| compound | system | method | remark | result |
|---|---|---|---|---|
| hydroxylated m-HfO2(001) (7.6 bridging OH nm⁻²) | reaction O-H* + Si2Cl6 → O-Si(SiCl3)Cl2* + HCl (first ligand exchange; SiCl3 = trichlorosilyl), 1.06 nm² cell | RPBE//r²SCAN+rVV10 | not checked against measurements; other bonds change too | ΔE_rxn from the separated reactants to the separated products 0.30 eV; reaction energy ΔE, separated reactants → adsorbed products (before desorption) 1.03 eV; desorption energy E_des (gaseous product) -0.73 eV |
| OH-terminated amorphous Al2O3 (7.2 OH nm⁻²) | reaction SiMe2(C2H4CF3)(NMe2) → SiMe2(C2H4CF3)* + NMe2* (SiMe2(C2H4CF3)(NMe2) = (dimethylamino)dimethyl(3,3,3-trifluoropropyl)silane), 1.11 nm² cell | HSE06-D3(BJ)//r²SCAN+rVV10 | not checked against measurements; one patch of a glass that a learned potential made; other bonds change too; the slab has a lower form | final-state energy with products adsorbed, relative to reactants at infinite separation 0.02 eV |
| dissociation of Al(Me-amd)Cl* into AlCl* and Me-amd* on Al/Sc-terminated Al3Sc(111) | Me-amd: N,N'-dimethylacetamidinate | optB88-vdW//rev-vdW-DF2 | this method puts whole depositions too far uphill | ΔE_rxn (species adsorbed separately) 0.20 eV |
| the reaction cyclo[CH(O)CH2CH2CHCHCH]* → cyclo[CCHCH(O)CH2CH2CH]* + H* on W(110) | - | r²SCAN+rVV10//rev-vdW-DF2 | not checked against measurements | ΔE_rxn (species adsorbed separately) -0.69 eV |
| H-transfer step from adsorbed Ru(C2H5)F4 to the Ru(0001) surface, Ru(C2H5)F4* → Ru(C2H4)F4* + H* | - | RPBE//rev-vdW-DF2 | this method puts whole depositions too far uphill | ΔE_rxn (species adsorbed separately) -0.33 eV |
| reaction Mo(cyclo[C(CHCH3)CHCHCHCHCH])(PhEt)* → Mo(PhEt)* + cyclo[C(CHCH3)CHCHCHCHCH]* on Mo(110) | PhEt: ethylbenzene | rev-vdW-DF2 | this method puts whole depositions too far uphill | ΔE_rxn (species adsorbed separately) -0.51 eV |
| OH_ads → H_ads + O_ads on TiN(100), N/Ti-terminated | - | r²SCAN+rVV10//rev-vdW-DF2 | not checked against measurements | ΔE_rxn (species adsorbed separately) 0.41 eV |
| hydrogenated amorphous silicon nitride (SiN:H) with 20% H (modelled as Si44N62H26) | reaction Si-N + H2O → Si-OH + H-N of one molecule with one Si-N bond, at one 1.79 Å bond picked for a low transition state and for a low product, with the attacked Si bonded to 1 H and 3 N, and the leaving N to 1 H and 2 Si at angles of 109° and 136° to the bond | r²SCAN+rVV10 | this method missed its lab check on reaction energies; the glass is a bond-switching model; includes a lasting rearrangement of the glass | net reaction energy E_rxn (reference: molecule in vacuum and empty glass matrix, negative values favorable) -1.56 eV |
| amorphous WO3, OH coverage 4.1 nm⁻² (native WOx model) | reaction [C4H12NSi]H* + HfCl4 → [C4H12NSi]HfCl3* + HCl at a full inhibitor layer of bis(dimethylamino)dimethylsilane (bound by SiMe2(NMe2)2 + 2 H* → SiC4H13N* + C2H7N; 2.0 per nm²), 1.46 nm² cell | HSE06-D3(BJ)//r²SCAN+rVV10 | not checked against measurements; a product has no bond to the surface, and might desorb; one patch of a glass that a learned potential made; other bonds change too; the reference layer relaxed to a lower form | ΔE_rxn (separated reactants → separated products) 0.34 eV |
| reaction Al(C2H5)2(EtCp)* → Al(C2H5)2* + (EtCp)* on Al/Ni-terminated NiAl(110) | - | RPBE//rev-vdW-DF2 | this method puts whole depositions too far uphill; a bond is so stretched that an adsorbate may be little more than its pieces | ΔE_rxn (species adsorbed separately) -0.42 eV |
| OH-terminated amorphous Ta2O5 (4.7 OH nm⁻²) | reaction O-H* + Hf(NMe2)4 → O-Hf(NMe2)3* + HNMe2 (Hf(NMe2)4 = tetrakis(dimethylamido)hafnium) at a full inhibitor layer of acetic acid (bound by AcOH + OH* → C2H3O2* + H2O; 3.9 per nm²), less one molecule per cell,, 1.27 nm² cell | r²SCAN+rVV10 | not checked against measurements; one patch of a glass that a learned potential made; the separated products may be too high; the slab has a lower form | ΔE_rxn (separated reactants → separated products) -1.78 eV |
| the reaction cyclo[CH2CH2CH2CHCH]* → cyclo[CH2CH2CHCHCH]* + H* on Al-terminated γ-TiAl(110) | - | r²SCAN+rVV10//rev-vdW-DF2 | not checked against measurements; the slab's lower magnetic state isn't used | ΔE_rxn (species adsorbed separately) -0.04 eV |
| surface decomposition of CH3C(CH2)CH3* to CH3C(CH)CH3* + H* on the Al termination of Al3Ti(110) | - | optB88-vdW//rev-vdW-DF2 | not checked against measurements | ΔE_rxn (species adsorbed separately) 0.17 eV |
| SiHI_ad → SiI_ad + H_ad on TiSi2(021) (C49 phase, Si termination, axes b > c > a) | - | optB88-vdW//rev-vdW-DF2 | not checked against measurements | ΔE_rxn (species adsorbed separately) -0.37 eV |
| Re(0001) with a terrace Cl coverage of 3.8 nm⁻² | etch step *ReCl3 + *Cl → ReCl4(g) (the Re is an adatom, and takes Cl from the terrace), 1.05 nm² cell | rev-vdW-DF2//r²SCAN+rVV10 | not checked against measurements | reaction energy with the product kept adsorbed in its lowest-energy geometry found 0.28 eV |
| H-terminated Si(001)-(2×1) with a nearby top-layer Ge atom (one atom, nearest equivalent site not bonded to the reaction site) | reaction H* + H* → H2(g) (recombinative desorption) at the two atoms of one dimer (Si-H and Si-H), 2.36 nm² cell | r²SCAN+rVV10 | not checked against measurements | reaction energy ΔEr to the isolated products 2.22 eV; reaction energy with products still adsorbed 2.18 eV; desorption energy E_des (gaseous product) 0.04 eV |
| the reaction HF* → F* + H* on Rh(111) precovered with 13.9 F per nm² | 1.01 nm² cell | r²SCAN+rVV10//rev-vdW-DF2 | not checked against measurements; an adsorbed state may be short-lived; an adsorbed atom has sunk below the surface; the products may have a lower form, or attract; the slab's lower magnetic state isn't used | ΔE_rxn (species adsorbed separately) 2.12 eV |
| dissociation of adsorbed CHCCCHCHC into adsorbed CCHCHCCC and H on the Al/Ir-terminated IrAl(110) surface | - | rev-vdW-DF2 | not checked against measurements | ΔE_rxn (species adsorbed separately) -0.11 eV |
| H-precovered Si(001)-(2×1), reaction site excepted, with one Sb atom as the nearest non-bonded top-layer neighbour of like type | reaction Cl* + H* → HCl(g) (recombinative desorption) at the two atoms of one dimer (Si-Cl and Si-H), no H on Sb, 2.36 nm² cell | RPBE//r²SCAN+rVV10 | not checked against measurements | reaction energy ΔEr to the isolated products 2.49 eV; reaction energy with products still adsorbed 2.54 eV; desorption energy E_des (gaseous product) -0.05 eV |
| organosilicate glass (SiCOH) with two methyl groups to three Si (modelled as Si27C18O45H54) | reaction Si-O + HF → Si-F + H-O of one molecule with one Si-O bond, at one 1.61 Å bond picked as typical, with the attacked Si bonded to 4 O, and the leaving O to 2 Si at an angle of 145° to the bond | r²SCAN on r²SCAN+rVV10 geometries | the same calculation in r2SCAN+rVV10 missed its lab check on reaction energies; the glass is a bond-switching model | net reaction energy E_rxn (reference: molecule in vacuum and empty glass matrix, negative values favorable) -0.29 eV |
| reaction HN(CH3)2* → N(CH3)2* + H* on Si-terminated ZrSi2(021) (axes c < a < b) | - | rev-vdW-DF2 | not checked against measurements | ΔE_rxn (species adsorbed separately) -0.93 eV |
| reaction Ru(chd)(CO)3* → Ru(CO)3* + chd* on Ru/Si-terminated CsCl-type RuSi(110) | chd: 1,3-cyclohexadiene | r²SCAN+rVV10//rev-vdW-DF2 | this method puts whole depositions too far uphill | ΔE_rxn (species adsorbed separately) -2.16 eV |
| β-phase Si3N4 (0001) surface functionalized with NH2 at 6.0 groups/nm² and NH at 6.0 groups/nm² | etch step (*N)2(*NH)SiBr + HF(g) → (*N)2SiBrF···*NH2 (HF adding across the Si-N back bond (to *NH)), 1.50 nm² cell | r²SCAN+rVV10 | not checked against measurements; other bonds change too; the product isn't quite the equation's | ΔE_rxn from isolated reactants to product -0.95 eV |
| OH-terminated amorphous SiO2 (4.1 OH nm⁻²) | reaction O-[C3H9Si]* + Ru(EtCp)2 → O-Ru(EtCp)* + [C3H9Si]EtCp (Ru(EtCp)2 = bis(ethylcyclopentadienyl)ruthenium) at a full inhibitor layer of (dimethylamino)trimethylsilane (bound by SiMe3(NMe2) + H* → SiC3H9* + C2H7N; 2.8 per nm²), less one molecule per cell,, 1.45 nm² cell | ωB97M-V//r²SCAN+rVV10 | not checked against measurements; one patch of a glass that a learned potential made; the separated products may be too high; the slab has a lower form | ΔE_rxn (separated reactants → separated products) 3.79 eV |
| the reaction ring-C6* → chain-C6* on Al/Co-terminated CoAl(110) | chain-C6: a chain of bare carbon atoms, ring-C6: a ring of bare carbon atoms | rev-vdW-DF2 | not checked against measurements | ΔE_rxn (species adsorbed separately) -1.61 eV |
| the reaction Ti(CH3)2* → Ti(CH3)* + CH3* on Si-terminated TiSi(210) (axes b < c < a) | - | r²SCAN+rVV10//rev-vdW-DF2 | this method puts whole depositions too far uphill | ΔE_rxn (species adsorbed separately) 0.77 eV |
| splitting of AlH(CH3)F* into AlHF* and CH3* on the RuAl(100) surface with aluminum as the outermost layer | - | r²SCAN+rVV10//rev-vdW-DF2 | this method puts whole depositions too far uphill | ΔE_rxn (species adsorbed separately) 0.98 eV |
| splitting of surface-bound HBr into adsorbed bromine and hydrogen atoms on Si-terminated Mo5Si3(110) | - | r²SCAN+rVV10//rev-vdW-DF2 | not checked against measurements | ΔE_rxn (species adsorbed separately) -2.17 eV |
| the reaction SiF3CH3* → SiF2CH3* + F* on Si-terminated tetragonal WSi2(112) | - | RPBE//rev-vdW-DF2 | not checked against measurements | ΔE_rxn (species adsorbed separately) -0.83 eV |
| reaction CH3CH2CH3(a) → CH3CH2CH2(a) + H(a) on RhSi(011) in the MnP structure with Si termination (axes b < a < c) | - | RPBE//rev-vdW-DF2 | not checked against measurements | ΔE_rxn (species adsorbed separately) -0.13 eV |
| the reaction CN* → C* + N* on Co(0001) | - | r²SCAN+rVV10//rev-vdW-DF2 | not checked against measurements | ΔE_rxn (species adsorbed separately) 1.23 eV |
| the reaction CHCHCCCH* → CHCHCCC* + H* on Ni/Si-terminated NiSi(111) | - | rev-vdW-DF2 | not checked against measurements | ΔE_rxn (species adsorbed separately) 0.51 eV |